Compound & Space group & System & Functional & Remark & Result \\
\hline
C15 ScAl$_2$ & Fd-3m, cubic & - & DFT-r2SCAN & not checked against measurements & squared Drude plasma energy 17.4 eV² \\
Sb on Se's site in free-standing monolayer InSe & - & - & DFT-HSE06 & a charge is only barely stable; such values missed their lab check & transition level above valence band (+1/0) 0.05 eV; transition level below conduction band (+1/0) 2.22 eV; transition level relative to the vacuum level (+1/0) -6.38 eV \\
atomic O on O-precovered Mo(110) (6.2 O/nm²) & - & 1.12 nm² surface supercell & rev-vdW-DF2 & - & shortest bond from adsorbate O to surface Mo 2.02 Å \\
amorphous ternary oxide containing indium and zinc in a mole ratio of 1 to 3 & - & O atom (bonded to 3 In and 1 Zn; 3.20 Å from the defect) at interstitial H (charge +1; as a hydroxyl; nearest metals Zn at 2.3 Å, Zn at 2.3 Å, Zn at 2.5 Å, Zn at 2.5 Å and In at 2.6 Å) & HSE06 on r2SCAN geometries & such values missed their lab check; a learned potential made the glass & quadrupole coupling C_Q of ¹⁷O -1.87 MHz \\
amorphous InGaZnO4 (cooled at 3 K/ps) & - & O atom (bonded to 1 In, 1 Ga and 1 Zn at 1.82 to 2.28 Å), defect-free, quenched sample 8 & LAK on r2SCAN geometries & such values missed their lab check; a learned potential made the glass; the sign means little, as η is near 1 & quadrupole coupling C_Q of ¹⁷O -3.43 MHz \\
the aqueous reaction HF + GeHF3 → GeF4 + H2 & - & undissociated molecules at 1 mol/L in pure water, no explicit solvent & ωB97M-V/C-PCM//B3LYP-D4 & checked against only a few measurements & Gibbs energy of reaction at 25 °C 5.4 kJ/mol \\
densified glassy SiO$_2$ & - & one HF molecule, one amorphous cell, at its Si10O10 ring bottleneck, nearest atom 1.9 Å from the center in the gas-free matrix, minimum penetrant–matrix distance H–O 1.55 Å & transition-state theory on r2SCAN+rVV10 & not checked against measurements; the glass is a bond-switching model; a lower path may be missing; uncertain by an order of magnitude or more; a real film may be far more permeable & log10 of the permeability in mol/(m s Pa) (that cell's, dilute gas, 200 °C) -21.6; log10 of the permeability in mol/(m s Pa) (that cell's, dilute gas, 400 °C) -19.8; log10 of the permeability in mol/(m s Pa) (that cell's, dilute gas, 900 °C) -17.8 \\
isolated slab of 8 cation layers cleaved from bulk α-Al$_2$O$_3$ (corundum, R-3c) along the (0001) plane & - & Miller indices referred to a 4.8 × 4.8 × 13.0 Å cell, 1 H$_2$O adsorbed per 20 Å² surface cell on each side & one-shot HSE06 on r2SCAN+rVV10 orbitals and geometries & not checked against measurements; sensitive to the arrangement of H; the k-mesh can miss a band edge & electron affinity (from the bulk band edge, mean of both faces) 0.48 eV \\
reaction Rh(cod)(Cp)* + O* → Rh(cod)* + cyclo[CH(O)CHCHCHCH]* on Rh(111) & - & cod: 1,5-cyclooctadiene & rev-vdW-DF2 & this method puts whole depositions too far uphill & reaction energy (each species adsorbed separately) -1.06 eV \\
initially bare (100) surface of TiN after replacing 8.4 N per nm² with 3 F each & - & surface unit cell of 0.71 nm² & r2SCAN+rVV10 & a rebuilt layer, which a real surface needn't reach; from a provisional projection & mean ICOHP of the intact back bonds to N before the modification (surface Ti bonded to 1 F of the added atoms) -3.11 eV; mean ICOHP of the intact back bonds to N after the modification (surface Ti bonded to 1 F of the added atoms) -3.40 eV \\
CH$_3$CH(CH$_3$)NC(CH$_2$)NC(CH$_3$)CH$_3$* → CH$_3$CH(CH$_2$)NC(CH$_2$)NC(CH$_3$)CH$_3$* + H* on Ni/Si-terminated NiSi(111) & - & - & harmonic transition-state theory on r2SCAN+rVV10//rev-vdW-DF2 & the same calculation in rev-vdW-DF2 missed its lab check on barriers & log10 of the forward rate constant in s⁻¹ (200 °C) -5.0; log10 of the forward rate constant in s⁻¹ (300 °C) -1.8; log10 of the forward rate constant in s⁻¹ (400 °C) 0.4 \\
the aqueous cleavage of the Si-F bond of SiH3-F by OH⁻ & - & 3 further explicit waters, etchant at 1 mol/L, associative path & DLPNO-CCSD(T)/CBS//B3LYP-D4 plus ωB97M-V/SMD solvation & this method missed its lab check; rough, as its top isn't a saddle & Gibbs energy barrier at 25 °C (largest rise from the reactants or any minimum reached first) 32.0 kJ/mol; log10 of the Eyring rate per bond in s⁻¹ (25 °C, 1 mol/L of etchant) 7.2 \\